Relaxed structures from a DFT study of these cases:
- an As dangling bond (backed by two Ga and one As) with added NH2 near the interface of Al2O3 on As-terminated GaAs(001)
- an As dangling bond (backed by two Ga and one As) near the interface of Al2O3 on As-terminated GaAs(001)

They can include metastable forms and reference structures, such as a clean host or a free molecule. Learned potentials proposed many of the starting structures, and made any amorphous part.

A periodic cell (Al56As56Ga48H5NO78), relaxed in r2SCAN:
244
Lattice="11.3358 0 0 0 11.3358 0 -0.0883 -0.3394 31.3893" pbc="T T T"
As 9.713 3.536 0.115
As 3.669 3.579 0.281
As 1.194 6.564 0.295
As 7.574 7.339 0.285
As 0.929 0.371 0.393
N 6.697 1.844 0.437
H 7.645 2.284 0.479
H 0.112 5.519 0.528
As 7.037 11.284 0.528
As 10.386 9.998 0.559
As 4.895 10.081 0.685
Ga 8.662 5.356 1.46
Ga 11.249 2.498 1.645
Ga 5.469 2.807 1.738
Ga 2.736 5.29 1.723
Ga 0.121 8.11 1.827
Ga 5.931 8.155 1.889
Ga 2.841 11.044 1.897
Ga 8.735 10.841 2.241
As 7.142 4.047 3.059
As 4.287 6.73 3.088
As 4.29 1.176 3.217
As 1.388 3.838 3.182
As 9.942 6.713 3.161
As 10.018 1.181 3.346
As 1.53 9.509 3.276
As 7.199 9.471 3.507
Ga 8.471 2.599 4.605
Ga 0.009 5.287 4.591
Ga 5.708 5.358 4.561
Ga 2.936 8.084 4.648
Ga 2.844 2.524 4.654
Ga 0.094 10.984 4.673
Ga 5.695 11.032 4.667
Ga 8.616 8.014 4.78
As 7.118 1.124 6.042
As 4.292 3.947 6.023
As 1.46 6.688 6.024
As 1.482 1.07 6.087
As 9.921 3.932 6.062
As 7.095 6.677 6.113
As 4.289 9.573 6.056
As 10.006 9.555 6.077
Ga 8.545 10.997 7.447
Ga 0.014 2.481 7.457
Ga 5.683 2.519 7.455
Ga 2.869 5.316 7.478
Ga 8.516 5.291 7.527
Ga 0.077 8.125 7.465
Ga 5.707 8.168 7.481
Ga 2.877 10.974 7.502
As 4.295 1.086 8.883
As 9.945 1.067 8.889
As 1.435 3.89 8.88
As 7.091 3.884 8.919
As 9.955 6.741 8.878
As 4.276 6.754 8.89
As 1.455 9.541 8.897
As 7.127 9.586 8.881
Ga 2.857 2.48 10.305
Ga 8.514 2.47 10.319
Ga 0.007 5.305 10.294
Ga 5.692 5.342 10.306
Ga 2.858 8.145 10.332
Ga 8.535 8.15 10.297
Ga 0.011 10.944 10.293
Ga 5.72 11.018 10.301
As 1.434 1.026 11.68
As 4.271 3.936 11.706
As 9.885 3.937 11.718
As 1.425 6.699 11.721
As 7.128 6.733 11.732
As 4.284 9.603 11.693
As 9.913 9.555 11.739
As 7.133 1.06 11.762
Ga 11.29 2.436 13.014
Ga 5.726 2.558 13.106
Ga 11.297 8.074 13.116
Ga 5.72 8.207 13.08
Ga 2.871 10.995 13.142
Ga 2.836 5.301 13.166
Ga 8.486 5.321 13.244
Ga 8.529 10.966 13.219
As 1.388 3.76 14.437
As 9.984 1.083 14.544
As 4.293 1.181 14.482
As 4.32 6.805 14.497
As 1.413 9.484 14.459
As 7.065 9.533 14.617
As 7.067 3.883 14.685
As 9.937 6.721 14.672
Ga 11.254 5.024 15.908
Ga 2.857 8.166 15.918
Ga 0.139 10.964 15.901
Ga 5.685 11.122 15.906
Ga 2.827 2.484 15.986
Ga 5.512 5.302 16.019
Ga 8.561 2.42 16.082
Ga 8.558 8.216 16.124
As 1.947 6.051 17.008
As 9.599 10.14 17.138
As 3.722 10.189 17.152
As 1.875 0.604 17.388
As 3.729 4.33 17.435
As 7.056 1.017 17.545
As 10.143 3.586 17.505
As 7.053 6.689 17.499
H 5.958 2.104 17.71
H 1.464 6.284 18.426
Al 8.696 5.202 18.574
Al 10.031 9.835 19.409
Al 4.233 10.255 19.503
O 9.729 6.106 19.677
Al 6.383 7.387 19.717
O 10.891 8.321 19.956
O 5.059 8.728 20.024
O 5.296 0.288 20.086
O 8.177 4.326 20.134
O 8.399 10.125 20.11
O 2.226 7.491 20.229
O 2.564 10.303 20.174
Al 7.258 0.12 20.271
O 2.706 1.98 20.256
Al 1.464 0.56 20.408
O 5.462 3.243 20.412
O 5.113 6.253 20.446
Al 1.18 9.068 20.392
O 0.051 10.646 20.407
O 8.242 1.594 20.565
Al 4.423 1.79 20.564
O 0.241 1.952 20.605
O 0.342 4.622 20.61
Al 3.93 7.55 20.709
Al 7.229 3.063 20.801
O 2.827 4.675 20.797
Al 1.533 5.906 20.766
O 7.733 7.736 20.785
Al 1.516 3.258 20.929
Al 9.875 4.747 20.908
Al 9.581 7.413 20.905
Al 4.576 4.692 21.121
Al 9.969 1.649 21.287
Al 7.856 9.23 21.852
O 9.681 3.262 22.063
O 9.59 8.892 22.141
O 7.184 10.912 22.102
O 9.725 6.046 22.154
O 1.051 9.05 22.169
O 1.754 0.606 22.28
O 4.368 1.708 22.335
O 3.746 7.713 22.444
Al 10.917 10.104 22.391
O 10.135 0.388 22.499
O 1.311 6.361 22.491
O 6.988 2.918 22.58
O 4.827 4.531 22.842
O 1.461 3.43 22.877
O 4.131 10.246 22.943
Al 3.388 0.393 23.021
Al 2.05 7.903 23.022
O 6.662 8.517 23.157
Al 4.92 8.809 23.264
Al 5.42 2.625 23.426
Al 8.547 3.059 23.407
Al 1.315 1.786 23.561
Al 7.474 0.22 23.736
Al 1.299 5.048 23.679
Al 9.524 5.931 23.874
O 8.606 1.54 24.215
O 11.154 10.286 24.208
O 5.971 0.944 24.333
O 8.483 4.509 24.359
O 8.752 7.386 24.441
Al 10.008 0.389 24.524
O 2.713 1.133 24.496
O 8.615 10.407 24.546
O -0.067 1.775 24.598
Al 4.582 5.065 24.581
O 11.087 5.354 24.618
O 2.734 5.601 24.581
O 2.024 8.471 24.68
Al 6.721 7.667 24.808
O 4.928 3.326 24.939
O 4.904 8.238 24.935
O 6.275 5.934 25.007
Al 9.107 8.886 25.325
Al 0.738 9.494 25.433
Al 7.494 4.901 25.824
Al 3.456 8.996 25.805
O 4.214 10.593 25.94
Al 5.561 0.38 25.963
Al 2.812 0.542 26.183
O 7.561 8.508 26.239
O 10.682 8.741 26.335
Al -0.072 1.968 26.373
Al 10.808 5.099 26.434
Al 2.704 6.028 26.379
O 1.878 10.344 26.4
O 10.256 0.501 26.508
O 4.137 5.053 26.472
O 8.995 5.614 26.607
Al 4.707 3.395 26.715
O 4.415 1.521 26.818
O 1.647 1.852 26.827
O 6.945 0.098 26.885
O 10.592 3.46 26.944
O 6.548 3.837 26.939
O 1.098 5.611 26.955
O 3.132 7.678 26.963
Al 7.705 8.373 27.962
Al 11.044 8.686 28.179
Al 10.265 0.286 28.287
O 3.791 3.172 28.407
Al 8.83 5.64 28.388
O 7.412 6.705 28.466
Al 6.894 0.131 28.597
Al 1.61 2.317 28.574
Al 4.396 1.42 28.723
Al 6.804 3.581 28.7
O 10.527 5.501 28.728
O 1.002 7.617 28.7
O 9.329 8.645 28.692
O 0.173 10.347 28.679
O 11.119 1.763 28.752
Al 2.941 7.7 28.761
O 8.484 3.993 28.877
Al 1.02 5.728 28.892
O 5.108 -0.192 29.017
O 6.226 1.942 28.991
O 2.879 5.879 29.035
O 8.711 -0.009 29.089
O 2.621 0.903 29.059
Al 10.497 3.543 29.092
O 1.03 3.878 29.143
O 6.934 9.482 29.092
O 4.814 7.729 29.275
O 2.971 9.429 29.335
O 5.67 4.854 29.393
Al 1.758 10.721 29.541
Al 3.901 4.5 29.615
Al 6.109 6.56 29.73
Al 4.837 9.509 29.664
Al 8.556 9.766 30.077
H 6.28 1.723 30.883

A periodic cell (Al56As56Ga48H5NO78, charge -1, net moment 1 μB), relaxed in r2SCAN:
244
Lattice="11.3358 0 0 0 11.3358 0 -0.0883 -0.3394 31.3893" pbc="T T T"
As 1.601 6.927 0.107
As 3.648 3.509 0.233
As 10.134 3.892 0.158
H 11.196 4.989 0.291
As 7.482 7.195 0.342
As 1.08 0.453 0.404
As 10.211 9.981 0.55
As 4.872 10.078 0.761
As 6.529 0.527 1.094
Ga 8.499 5.302 1.546
Ga 2.694 5.341 1.57
Ga 0.093 8.034 1.623
Ga 0.037 2.385 1.658
Ga 5.322 2.633 1.807
Ga 5.875 8.104 1.907
Ga 2.822 10.999 1.898
Ga 8.55 10.791 2.143
As 1.395 3.864 3.14
As 7.065 3.892 3.055
As 4.235 6.678 3.084
As 9.925 6.678 3.097
As 1.436 9.452 3.206
As 9.939 1.109 3.255
As 4.142 1.119 3.364
As 7.112 9.442 3.523
Ga 5.666 5.313 4.529
Ga 11.299 5.258 4.547
Ga 8.46 2.515 4.594
Ga 2.857 8.057 4.596
Ga 0.043 10.941 4.601
Ga 2.736 2.543 4.709
Ga 8.606 7.996 4.726
Ga 5.627 10.993 4.725
As 4.258 3.926 6.035
As 9.882 3.899 6.041
As 1.409 6.658 6.006
As 1.378 1.042 6.084
As 7.088 1.083 6.06
As 7.072 6.647 6.069
As 4.205 9.521 6.063
As 9.968 9.536 6.057
Ga 0.035 8.103 7.442
Ga 8.51 10.957 7.448
Ga 5.649 2.493 7.454
Ga 11.283 2.455 7.463
Ga 2.825 5.302 7.468
Ga 8.479 5.268 7.498
Ga 5.665 8.126 7.45
Ga 2.809 10.957 7.485
As 9.893 1.04 8.903
As 4.246 1.061 8.872
As 1.393 3.868 8.874
As 7.056 3.87 8.912
As 4.238 6.732 8.887
As 9.915 6.72 8.865
As 1.403 9.521 8.894
As 7.081 9.548 8.871
Ga 2.819 2.464 10.297
Ga 8.472 2.455 10.317
Ga -0.028 5.292 10.283
Ga 5.656 5.325 10.302
Ga 2.824 8.134 10.32
Ga 8.498 8.126 10.29
Ga -0.028 10.926 10.296
Ga 5.678 10.994 10.285
As 1.4 1.011 11.681
As 4.234 3.921 11.706
As 9.85 3.925 11.713
As 1.393 6.688 11.715
As 7.093 6.717 11.735
As 9.874 9.535 11.742
As 4.248 9.588 11.693
As 7.09 1.043 11.756
Ga 11.26 2.43 13.01
Ga 5.694 2.547 13.102
Ga 11.271 8.064 13.116
Ga 5.69 8.199 13.08
Ga 2.842 10.985 13.142
Ga 2.803 5.294 13.164
Ga 8.458 5.31 13.241
Ga 8.495 10.958 13.216
As 1.354 3.754 14.44
As 9.954 1.079 14.542
As 4.265 1.173 14.483
As 4.29 6.8 14.501
As 1.385 9.479 14.468
As 7.036 9.527 14.621
As 7.039 3.875 14.682
As 9.914 6.709 14.672
Ga 11.228 5.018 15.922
Ga 2.833 8.164 15.93
Ga 0.113 10.968 15.905
Ga 5.661 11.122 15.911
Ga 2.804 2.485 15.981
Ga 5.49 5.298 16.019
Ga 8.534 2.418 16.083
Ga 8.542 8.209 16.118
As 1.928 6.043 17.017
As 9.572 10.14 17.139
As 3.697 10.202 17.165
As 1.849 0.616 17.396
As 3.711 4.32 17.435
As 7.04 1.017 17.549
As 10.105 3.584 17.521
As 7.046 6.691 17.489
H 5.946 2.107 17.721
H 1.45 6.27 18.435
Al 8.674 5.211 18.602
Al 10.03 9.867 19.412
Al 4.241 10.317 19.511
O 9.731 6.122 19.677
Al 6.381 7.436 19.69
O 10.891 8.352 19.945
O 5.076 8.792 20.008
O 5.306 0.345 20.109
O 8.402 10.173 20.118
O 8.161 4.369 20.185
O 2.22 7.518 20.214
O 2.575 10.341 20.192
Al 7.259 0.164 20.292
O 2.726 2.007 20.302
Al 1.47 0.597 20.422
O 5.091 6.313 20.353
Al 1.185 9.092 20.388
O 0.06 10.674 20.405
O 5.461 3.306 20.487
O 8.225 1.645 20.587
Al 4.441 1.846 20.623
O 0.25 1.99 20.619
O 0.345 4.655 20.641
Al 3.931 7.609 20.674
O 2.831 4.699 20.779
Al 1.548 5.933 20.793
O 7.74 7.773 20.759
Al 7.219 3.112 20.88
Al 9.88 4.779 20.927
Al 9.588 7.44 20.896
Al 1.532 3.298 20.96
Al 4.578 4.794 21.151
Al 9.971 1.685 21.294
Al 7.867 9.254 21.843
O 9.671 3.29 22.078
O 9.601 8.922 22.131
O 7.208 10.94 22.127
O 9.736 6.088 22.156
O 1.057 9.063 22.162
O 1.752 0.638 22.294
O 4.417 1.688 22.393
O 3.753 7.787 22.403
Al 10.931 10.139 22.382
O 10.119 0.412 22.488
O 1.35 6.385 22.516
O 6.978 2.902 22.665
O 4.809 4.928 22.829
O 1.507 3.471 22.902
O 4.202 10.28 22.95
Al 3.372 0.372 23.012
Al 2.078 7.935 23.025
O 6.694 8.542 23.154
Al 4.948 8.817 23.258
Al 8.574 3.068 23.45
Al 1.368 1.831 23.598
Al 5.533 2.348 23.579
Al 1.344 5.092 23.735
Al 7.57 0.179 23.767
Al 9.552 5.958 23.878
O 8.645 1.543 24.247
O 11.24 10.362 24.166
O 8.519 4.535 24.366
Al 10.083 0.422 24.542
O 6.073 0.838 24.464
O 2.759 1.113 24.499
O 8.768 7.405 24.451
O -0.036 1.843 24.601
Al 4.6 5.12 24.563
O 11.101 5.392 24.629
O 8.696 10.402 24.578
O 2.738 5.646 24.665
O 2.089 8.535 24.668
Al 6.751 7.679 24.807
O 4.929 3.336 24.85
O 4.937 8.24 24.923
O 6.316 5.967 25.037
Al 9.133 8.877 25.365
Al 0.797 9.555 25.395
Al 7.529 4.94 25.822
Al 3.509 8.967 25.832
O 4.262 10.559 26.026
Al 5.653 0.284 26.125
Al 2.868 0.552 26.204
O 7.569 8.526 26.257
O 10.748 8.764 26.273
Al -0.013 1.998 26.402
O 1.888 10.4 26.405
O 10.347 0.492 26.45
O 4.203 5.025 26.459
Al 10.819 5.146 26.453
Al 2.755 5.995 26.51
O 9.005 5.658 26.629
Al 4.751 3.367 26.652
O 4.486 1.515 26.803
O 1.726 1.935 26.751
O 10.578 3.488 26.929
O 6.587 3.824 26.866
O 1.106 5.601 26.968
O 3.175 7.686 27.004
O 6.998 0.034 27.105
Al 7.694 8.38 27.985
Al 11.128 8.664 28.095
Al 10.391 0.256 28.215
O 3.677 3.148 28.364
Al 8.836 5.671 28.419
Al 1.811 2.409 28.494
O 7.394 6.717 28.499
O 11.195 1.768 28.616
Al 6.793 3.634 28.638
O 9.416 8.498 28.582
Al 4.443 1.409 28.732
O 10.54 5.484 28.707
O 1.035 7.601 28.656
O 0.237 10.308 28.661
Al 2.933 7.699 28.832
Al 6.979 0.082 28.857
O 2.668 0.877 28.94
O 6.131 2.064 28.927
Al 10.556 3.528 28.925
O 8.475 4.008 28.883
O 2.92 5.839 28.886
O 8.924 -0.132 29.036
Al 1.029 5.731 28.958
O 5.143 -0.208 29.092
O 1.052 3.874 29.113
O 5.633 4.875 29.305
O 4.823 7.785 29.32
O 2.954 9.454 29.35
O 7.118 9.473 29.257
Al 1.781 10.769 29.547
Al 3.897 4.477 29.573
Al 6.07 6.556 29.752
Al 4.737 9.546 29.755
Al 8.841 9.624 29.941
H 6.925 1.647 30.673
N 7.254 0.693 30.799
H 8.248 0.77 31.005

A periodic cell (Al56As56Ga48H5NO78), relaxed in HSE06:
244
Lattice="11.3358 0 0 0 11.3358 0 -0.0883 -0.3394 31.3893" pbc="T T T"
As 9.707 3.545 0.088
As 3.661 3.571 0.269
As 1.175 6.536 0.272
As 7.591 7.379 0.272
As 0.923 0.37 0.387
N 6.706 1.828 0.422
H 7.649 2.269 0.471
H 0.1 5.493 0.542
As 7.035 11.279 0.522
As 10.393 10.013 0.551
As 4.901 10.09 0.68
Ga 8.672 5.375 1.437
Ga 11.252 2.515 1.623
Ga 5.478 2.804 1.715
Ga 2.744 5.296 1.706
Ga 0.126 8.113 1.797
Ga 5.936 8.162 1.879
Ga 2.842 11.052 1.887
Ga 8.741 10.844 2.236
As 7.147 4.058 3.035
As 4.29 6.737 3.073
As 9.947 6.723 3.144
As 4.295 1.182 3.203
As 1.393 3.845 3.166
As 10.026 1.194 3.328
As 1.53 9.511 3.257
As 7.199 9.479 3.5
Ga 5.712 5.361 4.546
Ga 2.846 2.53 4.643
Ga 8.473 2.609 4.588
Ga 0.013 5.295 4.577
Ga 2.939 8.092 4.636
Ga 0.097 10.991 4.656
Ga 5.696 11.04 4.657
Ga 8.621 8.02 4.769
As 7.123 1.133 6.031
As 4.296 3.954 6.013
As 1.464 6.695 6.013
As 4.291 9.58 6.048
As 1.484 1.075 6.076
As 9.924 3.94 6.051
As 7.097 6.682 6.102
As 10.009 9.564 6.066
Ga 0.015 2.487 7.449
Ga 5.687 2.526 7.448
Ga 8.548 11.005 7.439
Ga 2.872 5.323 7.471
Ga 8.519 5.297 7.52
Ga 0.081 8.133 7.457
Ga 5.71 8.174 7.473
Ga 2.878 10.98 7.497
As 4.298 1.093 8.878
As 9.947 1.074 8.886
As 1.438 3.897 8.875
As 7.094 3.89 8.915
As 9.96 6.749 8.872
As 4.278 6.761 8.886
As 1.457 9.548 8.894
As 7.13 9.593 8.876
Ga 2.859 2.486 10.303
Ga 8.517 2.476 10.32
Ga 0.011 5.312 10.292
Ga 5.694 5.349 10.306
Ga 2.861 8.151 10.332
Ga 8.539 8.157 10.294
Ga 0.013 10.951 10.293
Ga 5.722 11.024 10.299
As 1.437 1.033 11.682
As 4.273 3.941 11.708
As 9.887 3.946 11.721
As 1.429 6.704 11.724
As 7.134 6.739 11.732
As 4.284 9.612 11.695
As 9.915 9.562 11.741
As 7.136 1.064 11.765
Ga 11.291 2.442 13.019
Ga 5.729 2.563 13.11
Ga 11.297 8.079 13.118
Ga 5.726 8.216 13.078
Ga 2.872 11.002 13.149
Ga 2.84 5.306 13.172
Ga 8.532 10.971 13.228
Ga 8.488 5.326 13.251
As 1.39 3.766 14.444
As 4.295 1.186 14.492
As 4.33 6.81 14.496
As 1.413 9.49 14.466
As 9.988 1.088 14.555
As 7.067 9.536 14.627
As 7.072 3.884 14.694
As 9.937 6.73 14.682
Ga 11.252 5.031 15.915
Ga 2.862 8.167 15.912
Ga 0.137 10.964 15.915
Ga 5.688 11.125 15.917
Ga 2.826 2.488 15.994
Ga 5.518 5.307 16.021
Ga 8.565 2.421 16.1
Ga 8.561 8.223 16.139
As 1.962 6.053 16.996
As 9.571 10.173 17.148
As 3.711 10.199 17.151
As 1.884 0.599 17.398
As 3.727 4.345 17.432
As 10.153 3.588 17.518
As 7.059 6.683 17.51
As 7.055 1.018 17.562
H 5.959 2.106 17.73
H 1.508 6.324 18.412
Al 8.7 5.197 18.586
Al 10.019 9.833 19.418
Al 4.219 10.248 19.504
O 9.725 6.101 19.696
Al 6.37 7.379 19.726
O 10.877 8.321 19.957
O 5.039 8.713 20.016
O 5.285 0.278 20.091
O 8.179 4.318 20.142
O 8.387 10.119 20.116
O 2.208 7.472 20.248
O 2.55 10.288 20.177
Al 7.254 0.118 20.272
O 2.702 1.971 20.27
Al 1.461 0.551 20.424
O 5.46 3.233 20.421
Al 1.164 9.059 20.403
O 0.044 10.639 20.42
O 5.101 6.246 20.458
O 8.243 1.587 20.572
Al 4.419 1.781 20.574
O 0.24 1.942 20.618
O 0.341 4.615 20.627
Al 3.916 7.542 20.714
Al 7.231 3.056 20.806
O 2.822 4.662 20.816
Al 1.532 5.891 20.801
O 7.72 7.733 20.792
Al 1.511 3.247 20.947
Al 9.872 4.744 20.921
Al 9.569 7.409 20.916
Al 4.572 4.681 21.13
Al 9.967 1.643 21.297
Al 7.848 9.23 21.851
O 9.675 3.255 22.066
O 9.578 8.888 22.14
O 7.182 10.909 22.104
O 9.722 6.042 22.168
O 1.037 9.037 22.177
O 1.755 0.603 22.291
O 4.368 1.701 22.343
O 3.741 7.716 22.447
Al 10.906 10.096 22.393
O 10.135 0.383 22.507
O 1.31 6.353 22.516
O 6.987 2.91 22.58
O 4.825 4.515 22.849
O 1.45 3.425 22.893
Al 3.387 0.392 23.032
Al 2.048 7.9 23.026
O 4.118 10.242 22.957
O 6.654 8.52 23.16
Al 4.915 8.81 23.271
Al 5.421 2.624 23.426
Al 8.542 3.053 23.407
Al 1.311 1.78 23.568
Al 7.475 0.219 23.735
Al 1.293 5.041 23.702
Al 9.523 5.923 23.89
O 8.606 1.536 24.212
O 11.139 10.269 24.211
O 5.973 0.936 24.333
O 8.473 4.502 24.355
O 8.753 7.384 24.443
Al 10.004 0.381 24.523
O 2.709 1.135 24.501
O 8.611 10.407 24.547
O -0.068 1.76 24.607
Al 4.584 5.055 24.585
O 11.082 5.344 24.64
O 2.738 5.588 24.587
O 2.021 8.467 24.681
Al 6.721 7.669 24.807
O 4.954 3.324 24.944
O 4.905 8.245 24.939
O 6.272 5.937 25.002
Al 9.11 8.886 25.318
Al 0.735 9.488 25.431
Al 7.484 4.899 25.816
Al 3.45 9 25.803
O 4.208 10.597 25.943
Al 5.556 0.381 25.963
Al 2.811 0.538 26.184
O 7.568 8.508 26.236
O 10.682 8.738 26.336
Al 11.26 1.954 26.379
Al 2.713 6.023 26.379
O 1.881 10.336 26.389
O 10.253 0.493 26.512
O 4.143 5.048 26.464
Al 10.808 5.096 26.467
O 8.984 5.599 26.593
Al 4.72 3.395 26.718
O 4.411 1.521 26.815
O 1.64 1.836 26.835
O 6.934 0.099 26.888
O 6.55 3.844 26.944
O 10.595 3.447 26.959
O 1.113 5.599 26.952
O 3.135 7.676 26.958
Al 7.712 8.377 27.956
Al 11.047 8.682 28.177
Al 10.262 0.272 28.288
O 3.831 3.179 28.402
Al 8.822 5.635 28.369
O 7.418 6.711 28.459
Al 6.893 0.128 28.596
Al 1.587 2.296 28.58
Al 4.403 1.426 28.717
Al 6.799 3.586 28.703
O 10.531 5.499 28.663
O 1.004 7.612 28.694
O 9.333 8.645 28.69
O 0.177 10.341 28.676
O 11.113 1.75 28.754
Al 2.942 7.699 28.754
O 8.478 4 28.876
Al 1.029 5.722 28.881
O 5.109 -0.188 29.022
O 6.232 1.943 28.993
O 2.885 5.878 29.032
O 8.708 -0.017 29.086
O 2.625 0.907 29.061
Al 10.497 3.538 29.06
O 1.027 3.868 29.13
O 6.934 9.48 29.082
O 4.812 7.733 29.275
O 2.971 9.427 29.332
O 5.681 4.867 29.408
Al 1.761 10.72 29.537
Al 3.912 4.502 29.612
Al 6.116 6.576 29.726
Al 4.835 9.512 29.66
Al 8.55 9.76 30.075
H 6.294 1.709 30.868

A periodic cell (Al56As56Ga48H5NO78, charge -1, net moment 1 μB), relaxed in HSE06:
244
Lattice="11.3358 0 0 0 11.3358 0 -0.0883 -0.3394 31.3893" pbc="T T T"
As 9.721 3.438 0.003
As 3.679 3.486 0.246
As 1.112 6.484 0.26
As 7.532 7.202 0.306
As 1.113 0.472 0.406
H 0.054 5.421 0.507
As 10.287 10.014 0.547
As 4.908 10.088 0.758
As 6.567 0.518 1.053
Ga 8.562 5.191 1.372
Ga 11.272 2.431 1.553
Ga 2.721 5.228 1.67
Ga 11.316 8.073 1.743
Ga 5.369 2.616 1.823
Ga 5.923 8.092 1.878
Ga 2.85 11.016 1.893
Ga 8.585 10.808 2.111
As 7.096 3.908 3.028
As 1.339 3.804 3.145
As 9.849 6.621 3.095
As 4.239 6.688 3.056
As 1.459 9.451 3.2
As 9.962 1.109 3.25
As 4.158 1.119 3.367
As 7.128 9.453 3.495
Ga 5.664 5.285 4.501
Ga 11.285 5.254 4.54
Ga 8.459 2.505 4.574
Ga 2.859 8.044 4.6
Ga 0.029 10.93 4.595
Ga 2.709 2.506 4.709
Ga 8.571 7.97 4.722
Ga 5.633 10.982 4.715
As 4.241 3.911 6.015
As 9.875 3.885 6.037
As 1.403 6.644 6.001
As 9.958 9.508 6.044
As 1.369 1.009 6.095
As 7.09 1.075 6.053
As 7.04 6.631 6.067
As 4.21 9.511 6.06
Ga 5.641 2.483 7.441
Ga 0.029 8.09 7.439
Ga 8.509 10.943 7.439
Ga 11.275 2.442 7.462
Ga 2.822 5.287 7.463
Ga 8.468 5.256 7.49
Ga 5.654 8.113 7.458
Ga 2.81 10.938 7.492
As 9.887 1.025 8.904
As 4.245 1.052 8.872
As 1.389 3.855 8.873
As 7.047 3.858 8.91
As 4.228 6.719 8.893
As 9.908 6.707 8.863
As 1.398 9.505 8.898
As 7.078 9.538 8.871
Ga 8.465 2.445 10.318
Ga 2.817 2.454 10.3
Ga 5.651 5.314 10.305
Ga 11.303 5.28 10.284
Ga 2.816 8.12 10.33
Ga 8.496 8.117 10.291
Ga 11.305 10.916 10.3
Ga 5.676 10.986 10.287
As 1.397 1.002 11.688
As 4.23 3.911 11.713
As 9.844 3.916 11.719
As 1.386 6.675 11.725
As 7.091 6.707 11.739
As 9.87 9.528 11.749
As 4.243 9.581 11.698
As 7.087 1.032 11.765
Ga 11.255 2.421 13.017
Ga 5.692 2.539 13.111
Ga 11.266 8.056 13.124
Ga 5.691 8.194 13.082
Ga 2.802 5.285 13.175
Ga 2.839 10.978 13.153
Ga 8.494 10.951 13.229
Ga 8.455 5.302 13.251
As 4.263 1.164 14.496
As 1.35 3.747 14.451
As 4.294 6.794 14.506
As 1.381 9.472 14.481
As 9.953 1.073 14.559
As 7.035 9.518 14.634
As 7.04 3.864 14.696
As 9.909 6.706 14.685
Ga 11.222 5.013 15.932
Ga 2.834 8.154 15.932
Ga 0.107 10.957 15.924
Ga 5.663 11.114 15.926
Ga 2.801 2.477 15.99
Ga 5.495 5.295 16.026
Ga 8.536 2.412 16.105
Ga 8.542 8.207 16.137
As 1.941 6.031 17.01
As 3.684 10.202 17.169
As 9.542 10.162 17.152
As 1.857 0.602 17.407
As 3.707 4.321 17.434
As 10.11 3.582 17.541
As 7.051 6.682 17.505
As 7.035 1.012 17.569
H 5.942 2.102 17.738
H 1.484 6.287 18.429
Al 8.681 5.21 18.621
Al 10.021 9.866 19.425
Al 4.232 10.313 19.515
O 9.729 6.123 19.702
Al 6.377 7.435 19.703
O 10.882 8.354 19.953
O 5.064 8.784 20.007
O 5.299 0.338 20.117
O 8.394 10.172 20.129
O 8.167 4.366 20.2
O 2.21 7.512 20.225
O 2.566 10.334 20.199
Al 7.26 0.169 20.295
O 2.727 2.002 20.317
Al 1.469 0.592 20.436
O 5.083 6.311 20.36
Al 1.173 9.092 20.4
O 0.057 10.672 20.416
O 5.466 3.297 20.492
O 8.231 1.644 20.596
Al 4.443 1.841 20.634
O 0.25 1.984 20.626
O 0.345 4.649 20.648
Al 3.923 7.606 20.677
O 2.829 4.693 20.793
Al 1.547 5.924 20.799
O 7.733 7.777 20.772
Al 7.226 3.109 20.891
Al 9.879 4.782 20.947
Al 9.581 7.441 20.918
Al 1.529 3.289 20.971
Al 4.58 4.785 21.149
Al 9.973 1.686 21.307
Al 7.865 9.263 21.847
O 9.673 3.29 22.088
O 9.595 8.927 22.136
O 7.212 10.948 22.134
O 9.737 6.087 22.18
O 1.048 9.062 22.17
O 1.754 0.642 22.304
O 4.427 1.688 22.403
O 3.752 7.787 22.405
Al 10.926 10.141 22.389
O 10.127 0.415 22.5
O 1.331 6.385 22.511
O 6.987 2.9 22.672
O 4.834 4.9 22.823
O 1.491 3.464 22.906
Al 3.375 0.383 23.019
Al 2.075 7.929 23.017
O 4.175 10.276 22.972
O 6.689 8.555 23.16
Al 4.942 8.824 23.264
Al 8.577 3.075 23.46
Al 1.363 1.827 23.609
Al 5.538 2.363 23.586
Al 1.32 5.086 23.719
Al 7.583 0.195 23.768
Al 9.556 5.96 23.908
O 11.233 10.355 24.178
O 8.659 1.552 24.253
O 8.513 4.54 24.373
O 6.092 0.858 24.472
O 2.764 1.125 24.5
Al 4.625 5.117 24.548
O 8.779 7.42 24.455
Al 10.089 0.427 24.564
O -0.027 1.834 24.625
O 2.744 5.646 24.602
O 8.703 10.417 24.586
O 11.109 5.392 24.656
O 2.077 8.51 24.662
Al 6.752 7.704 24.812
O 4.945 3.349 24.864
O 4.935 8.267 24.93
O 6.32 5.989 25.031
Al 9.15 8.891 25.36
Al 0.801 9.544 25.391
Al 7.528 4.962 25.831
Al 3.494 9.024 25.818
O 4.296 10.592 26.033
Al 5.675 0.326 26.14
Al 2.892 0.565 26.2
O 7.587 8.552 26.253
O 10.763 8.765 26.286
Al -0.004 1.995 26.432
O 4.177 5.055 26.436
Al 2.747 6.038 26.384
O 1.952 10.362 26.365
O 10.36 0.489 26.473
Al 10.833 5.142 26.503
O 9.017 5.67 26.613
Al 4.748 3.404 26.671
O 4.49 1.548 26.804
O 1.741 1.919 26.753
O 6.569 3.874 26.878
O 10.602 3.484 26.958
O 1.153 5.615 26.965
O 3.174 7.693 26.962
O 7.02 0.084 27.119
Al 7.731 8.388 27.975
Al 11.148 8.665 28.111
Al 10.411 0.259 28.241
O 3.648 3.189 28.358
Al 8.85 5.698 28.402
Al 1.82 2.418 28.492
O 7.399 6.737 28.465
O 11.248 1.762 28.619
O 10.568 5.505 28.648
O 9.441 8.478 28.597
Al 4.448 1.43 28.717
Al 6.77 3.697 28.658
O 1.065 7.61 28.688
O 0.269 10.31 28.652
Al 2.97 7.72 28.759
Al 7.014 0.012 28.859
O 2.689 0.886 28.94
O 6.06 2.16 28.944
O 8.439 4.083 28.883
Al 1.062 5.74 28.913
Al 10.586 3.527 29.021
O 5.154 -0.201 29.059
O 8.95 -0.169 29.051
O 1.077 3.894 29.125
O 2.917 5.909 29.061
O 7.142 9.463 29.247
O 5.605 4.934 29.308
O 4.832 7.824 29.289
O 2.947 9.441 29.38
Al 3.893 4.49 29.603
Al 1.793 10.786 29.558
Al 6.084 6.6 29.727
Al 4.734 9.572 29.753
Al 8.859 9.6 29.97
H 6.63 1.556 30.538
N 7.156 0.705 30.739
H 8.098 1.072 30.947
